First-principles data

Formula, Case, Theory, Remark, Result
amorphous In-Ga-Zn oxide (In:Ga:Zn = 5:1:3), "O atom (bonded to 3 In and 1 Zn; 3.26 Å from the defect) at interstitial H (charge +1; as a hydroxyl; nearest metals Zn at 2.3 Å, Zn at 2.4 Å, Zn at 2.6 Å, In at 2.8 Å and Zn at 3.0 Å)", LAK on r2SCAN geometries, such values missed their lab check; a learned potential made the glass, C_Q(¹⁷O) -2.44 MHz
bare monoclinic HfO2(-111), "band of the rock of CH3 bonded to Si (mixed with the antisymmetric Si-C stretch of CH3 bonded to Si; the 3rd highest in wavenumber of 3 such; one mode per cell) at the reacting site after the step SiMe2(NMe2)2 → SiMe2(NMe2)* + NMe2*, 1.3 nm² cell", PBEsol, not checked against measurements; the product may have lower forms, out-of-plane IR intensity per cell 0.0 km/mol
zinc oxide ZnO, "pair made of Ag substituting for Zn and Al substituting for Zn, charge +1, spin 1/2, about C1 symmetry, nucleus: O with 3 Zn at 1.97 to 1.99 Å and 1 Ag at 2.12 Å, 2.12 Å from the atom with the most spin", HSE06, -, ¹⁷O HFC principal value A_ii (lowest in magnitude) -6.11 MHz; intermediate-magnitude principal value of the ¹⁷O hyperfine tensor -6.23 MHz; oxygen-17 hyperfine interaction tensor eigenvalue farthest from zero -139 MHz; core correction A_1c to the ¹⁷O Fermi-contact hyperfine coupling 38.4 MHz
GaSb (F-43m) with Mg on 6.25% of the Ga sites (1.1×10²¹ cm⁻³), "periodic array of neutral dopants, at the undoped r2SCAN+rVV10 lattice, no spin-orbit coupling", r2SCAN, the same calculation in HSE06 missed its lab check, "Burstein–Moss shift of the undoped host at the same hole concentration in the rigid-band approximation 0.711 eV; hole optical mass from rigid-band filling of the pure host to the same carrier concentration 0.348 mₑ; unscreened ħω_p (undoped host, rigid bands, same hole concentration) 2.09 eV"
"Si₃Ge:Be (P-4m2, [Be] = 7.5×10²⁰ cm⁻³, 2.08% of Si sites)", "chemically ordered alloy, supercell of neutral dopants, mm2 dopant site with 2 Si and 2 Ge nearest neighbors, lattice constants from undoped r2SCAN, SOC not included", HSE06 on r2SCAN geometries, "this method missed its lab check; another form is close in energy, and other methods may prefer it", hole conductivity effective mass 0.387 mₑ; bare plasma frequency ω_p 2.32 eV
InGaZnO₄ with an amorphous structure, "Zn atom (neighbours O at 1.95, 1.96, 2.04 and 2.10 Å; nearest metal Zn at 2.89 Å; 2.23 Å from the defect) at an O vacancy (charge +2; the missing O was bonded to 1 In, 1 Ga and 2 Zn; nearest metals Zn at 2.2 Å, Zn at 2.4 Å, Ga at 2.5 Å, In at 2.6 Å and Ga at 3.5 Å)", LAK on r2SCAN geometries, such values missed their lab check; a learned potential made the glass, nuclear quadrupole coupling constant C_Q of ⁶⁷Zn 29.7 MHz; EFG tensor asymmetry 0.77
amorphous oxide of Ga and Zn in the atomic ratio 1:2, "Zn atom (bonded to 4 O; 2.41 Å from the defect) at interstitial H (charge +1; as a hydroxyl; nearest metals Zn at 2.3 Å, Zn at 2.4 Å, Ga at 2.6 Å, Zn at 2.7 Å and Zn at 3.1 Å)", r2SCAN, such values missed their lab check; a learned potential made the glass; includes a lasting rearrangement of the glass, nuclear quadrupole coupling constant C_Q of ⁶⁷Zn -19.1 MHz; EFG tensor asymmetry 0.43
gaseous IrCl2(NH2), name: amidodichloroiridium, binary-encounter-Bethe (BEB) theory on G0W0 levels//ωB97X-D3(BJ), not checked against measurements, total electron-impact ionization cross section at 10 eV 0.452 Å²; total electron-impact ionization cross section at 12 eV 1.32 Å²; total electron-impact ionization cross section at 15 eV 3.66 Å²; total electron-impact ionization cross section at 20 eV 7.50 Å²; total electron-impact ionization cross section at 30 eV 12.4 Å²; total electron-impact ionization cross section at 50 eV 16.2 Å²